1. a-InGaZnO4 (cooling rate 270 K/ps), Ga atom (bonded to 4 O; 3.48 Å from the defect) at an O vacancy holding one H (charge -1; as H on metal; the missing O was bonded to 2 In and 1 Ga; nearest metals Zn at 1.7 Å, In at 2.0 Å, In at 2.5 Å, Zn at 3.0 Å and Ga at 3.5 Å): r2SCAN meta-GGA (remark: not checked against measurements; a learned potential made the glass; it may ionize in a larger cell; metals trap two of the electrons, and in HSE06 such forms are almost never as stable as charge +1; without the cell's charged background, about 0.2 eV higher per unit of positive charge; with the core hole its sign may differ) initial-state chemical shift of the Ga 1s binding energy from its mean in the defect-free film -0.04 eV, initial-state contribution to the Ga 1s binding energy shift, referenced to the same atom with no defect present -0.04 eV